Simulation summary

- EtOH adsorbed on amorphous HfO2 with 6.7 F per nm², adsorbed as the whole molecule, 0.84 per square nanometre: r2SCAN+rVV10 (remark: one small patch, and a learned potential made the glass; the surface is metastable, as it has a lower form; a bond of the surface opens) sum of the net atomic Bader charges over the adsorbate 0.08 e, vacuum level shift upon adsorption -0.60 eV